DFT results

| Crystal | Space group | Case | Functional | Remark | Result |
|---|---|---|---|---|---|
| CrHf$_2$N$_3$(010) surface | Immm | film 8.9 angstroms in thickness | HSE12s | - | magnetic moment 0.42 μ_B/atom |
| NaC(010) surface | Immm | film 16.2 angstroms in thickness | r²SCAN | - | electron affinity 1.99 eV |
| K$_2$SCl$_6$(001) surface | C2/m | film 11.1 angstroms in thickness | r²SCAN+D3(BJ) | - | ionization energy 6.59 eV |
| Pt$_3$MgO$_6$ | Cmmm | Sc dopant on a Mg site, 1 out of 4 | GGA-PBEsol | doubtful: the moment doesn't fit the electron count, so bands are partly filled on this k-mesh | total magnetization of the cell 0.791 Bohr magnetons; largest atomic spin magnetic moment 0.049 Bohr magnetons |
| Al$_7$Ag$_2$Y$_2$Sr | C2/m | neutral Sr self-interstitial, cell size N$_{atoms}$ = 36 | r²SCAN+SOC | - | electronic DOS in a window of about ±0.4 eV centered on the Fermi energy 0.327 states/eV per atom |
| Al$_9$Cu$_4$Ni$_2$ | P$\bar{3}$m1 | neutral vacancy on the Cu sublattice (next to 8 Al and 3 Cu), cell size N$_{atoms}$ = 45 | GGA-PBEsol | - | electronic DOS in a window of about ±0.4 eV centered on the Fermi energy 0.227 states/eV per atom |
| NiMn | Pmma | - | BLYP | - | magnetic moment 0.26 μ_B/atom |
| AgRaSF(100) surface | P4/nmm | film 6.4 angstroms in thickness | HSE | - | calculated electronic band gap 2.36 eV |
| PtCaAs(11$\bar{2}$0) surface | P$\bar{6}$m2 | film 8.4 angstroms in thickness | r²SCAN | - | ⟨d$_{NN}$⟩ 2.600 Å; geometric slab thickness excluding atomic radii 6.859 Å; minimum atomic pair distance r$_{min}$ 2.389 Å |
| Zn$_3$La$_2$Ca | P4/mmm | neutral vacancy on the Zn sublattice (next to 8 La), 24-atom supercell, referenced to the pure elements | r²SCAN+SOC | doubtful: it includes the strain energy of another functional's geometry | defect formation enthalpy ΔH$_f$ 1.01 eV |
| MgGeSb$_2$(11$\bar{2}$0) surface | P3m1 | film 6.6 angstroms in thickness | GGA-PBEsol | - | calculated electronic band gap 0.00 eV |
| GaIn$_7$Se$_8$ | R3m | nanosheet, 2 monolayers | r²SCAN+D3(BJ) | - | cleaving energy 0.28 J/m^2 |
| thortveitite-type Sc$_2$Ge$_2$O$_7$ | C2/m | Li dopant on a Ge site, Li doping level: 12.5% | r²SCAN | - | unit cell dimension a 6.556 Å; length of lattice vector b 8.770 Å; unit cell dimension c 4.923 Å; avg. dopant–NN distance (4 neighbors) 1.938 Å; relative change in mean atomic volume 0.562 % |
| rhombohedral V$_2$O$_3$ | - | Mn dopant on a vanadium site, Mn doping level: 25% | SOGGA | - | electronic DOS in a window of about ±0.4 eV centered on the Fermi energy 0.707 states/eV per atom; spin polarization near E$_F$ 68.06 %; total magnetization of the cell 9.991 Bohr magnetons; largest atomic spin magnetic moment 4.178 Bohr magnetons |
| InAuZrTe3 | P-1 | Zn substituting for In, 1 in 6 | GGA-PBEsol | - | substitution energy 0.69 eV |
| Ta5Mo4Co | - | (110) film, about 9 Å thick | HSE | - | electron work function 4.79 eV |
| CuAu$_2$Pd$_2$(110) surface | C2/m | film 10.6 angstroms in thickness | r²SCAN | - | ⟨d$_{NN}$⟩ 2.653 Å; geometric slab thickness excluding atomic radii 9.844 Å; minimum atomic pair distance r$_{min}$ 2.567 Å |
| Al$_6$N$_2$P$_3$As | Cm | Pb dopant on an Al site (site 6 of 6), 1 out of 18 | GGA-PBEsol | - | substitution energy 3.11 eV |
| TiAgAl2 | I-4m2 | (100) surface, 7.8 Å film | HSE12 | - | electronic DOS in a window of about ±0.2 eV centered on the Fermi energy 0.535 states/eV per atom |
| Sr$_3$NBi(11$\bar{2}$0) surface | P6$_3$/mmc | film 7.2 angstroms in thickness | PBEsol+D3(BJ) | - | electron affinity 1.51 eV |
| Ti4CuGa5 | P4/m | (110) surface, 4.4 Å film | GGA-PBEsol | - | electron work function 3.82 eV |
| B2 TiRu | Pm-3m | Si substituting for Ti, 1 in 16 | GGA-PBEsol | - | electronic DOS in a window of about ±0.4 eV centered on the Fermi energy 0.270 states/eV per atom |
| Sr2Au7Zn | P-4m2 | neutral Sr vacancy, 30-atom cell, from the pure elements | PET-OMat-S (machine-learned potential) | - | defect formation enthalpy ΔH$_f$ 3.33 eV |
| V$_2$ZrHfSe$_8$ | C2/m | nanosheet, 2 monolayers | HSE12s | doubtful: this k-mesh is coarse for a metal | electron work function 6.37 eV |
| Zn$_7$CdS$_7$Se | P3m1 | Sb dopant on a Se site, 1 out of 4 | GGA-PBEsol | - | substitution energy 2.09 eV |
| ZrAgKF$_6$ | P312 | neutral Ag self-interstitial, 27-atom supercell, referenced to the pure elements | r²SCAN | - | defect formation enthalpy ΔH$_f$ 2.09 eV |
| CoRu$_5$NbTa | P4/mmm | Pt dopant on a Co site, 1 out of 4 | r²SCAN | - | substitution energy -1.29 eV |
| AlB2-type ZrB$_2$ | - | Cu dopant on a Zr site, Cu doping level: 25% | HSE | - | electronic DOS in a window of about ±0.4 eV centered on the Fermi energy 0.185 states/eV per atom |
| FeCrNbTa(110) surface | P4mm | film 4.3 angstroms in thickness | HISS | - | magnetic moment 0.81 μ_B/atom |
| Li2HOCl | P4mm | - | HSE06+D3(BJ) | - | calculated largest gap near E$_F$ 7.080 eV; calculated energy gap between occupied and unoccupied states 7.080 eV |
| Hg$_2$Cd$_3$Se$_4$Te | P1 | Ag dopant on a Hg site (next to 2 Se and 2 Te), 1 out of 6 | r²SCAN | - | calculated energy gap between occupied and unoccupied states 0.000 eV |
| xenotime-type ScAsO$_4$ | - | - | GGA-PBEsol | - | cell volume per atom 11.6 A^3/atom |